| Compound | Space group | Method | Lightness in the CIE L*a*b* color space | a* value | b* value | C*_ab |
|---|---|---|---|---|---|---|
| Y2Pt4CuAl3 | P-4m2 | DFT-r2SCAN | 79 | 3 | 10 | 10 |
| CaFeBN | P4/nmm | DFT-r2SCAN | 66 | -3 | 5 | 6 |
| ZrMn4Si2 | P42/mnm | DFT-r2SCAN | 77 | 0.00 | 1 | 1 |
| Sr2Ag3AuSb4 | P-4m2 | r²SCAN+rVV10 | 70 | -3 | -8 | 9 |
| Lu3Ni6Si2 | Im-3m | DFT-r2SCAN | 85 | -3 | 11 | 12 |
| YRu2As2 | I4/mmm | DFT-r2SCAN | 72 | 5 | -1 | 5 |
| Mn2RhSi | F-43m | DFT-r2SCAN | 76 | -1 | 3 | 3 |
| ZrNi4Cu | F-43m | DFT-r2SCAN | 83 | 3 | 10 | 10 |
| TbNiGe2 | Cmcm | DFT-r2SCAN | 74 | 2 | 0.00 | 2 |
| CaAu | Pnma | DFT-r2SCAN | 77 | 7 | 15 | 17 |
| Ca2AgGa | Amm2 | DFT-r2SCAN | 79 | 2 | 1 | 2 |
| CaAu2 | P6/mmm | DFT-r2SCAN | 79 | -10 | 10 | 14 |
| Ca3PdIn3Sn2 | P-62m | DFT-r2SCAN | 82 | 0.00 | 9 | 9 |
| Ca2Ni3Ga2 | C2/m | DFT-r2SCAN | 76 | 3 | 7 | 7 |
| Y2PtCu | P21/m | DFT-r2SCAN | 75 | 3 | 8 | 8 |
| Mo6ZnSi | Pm-3 | DFT-r2SCAN | 81 | -1 | 1 | 2 |
| BaPdAl | Pbcm | DFT-r2SCAN | 81 | -2 | 9 | 9 |
| BaPdGe3 | Cmcm | DFT-r2SCAN | 78 | 0.00 | 2 | 2 |
| Ag2Zn2Ga3 | C2/m | DFT-r2SCAN | 91 | 1 | 2 | 2 |
| Sr2Pd6Ge | P-3m1 | DFT-r2SCAN | 77 | -1 | 4 | 4 |
| TaV2Rh | P42/mmc | DFT-r2SCAN | 86 | -2 | 6 | 6 |
| HfTa4Nb | P-3m1 | DFT-r2SCAN | 71 | 22 | 4 | 22 |
| CoGa2 | Fddd | DFT-r2SCAN | 69 | 1 | -4 | 4 |
| Pd2Pt8Zn | C2/m | DFT-r2SCAN | 89 | 0.00 | 4 | 4 |
| Ta2NiP | P21/m | DFT-r2SCAN | 76 | 1 | 3 | 3 |
| CaTiIr2Ge | I-4m2 | DFT-r2SCAN | 74 | -4 | -5 | 6 |
| NbSb2 | C2/m | DFT-r2SCAN | 76 | 0.00 | -2 | 2 |
| Sc3GaS2 | Immm | DFT-r2SCAN | 73 | 0.00 | 4 | 4 |
| Sr2AuGa3Al4 | P-4m2 | DFT-r2SCAN | 80 | 0.00 | -2 | 2 |
| CuSe | F-43m | DFT-r2SCAN | 88 | 2 | 53 | 53 |
| Sc5Sn2Si2 | Cmce | DFT-r2SCAN | 73 | 1 | 1 | 2 |
| SrRhAl5 | P4/mmm | DFT-r2SCAN | 81 | -1 | 1 | 1 |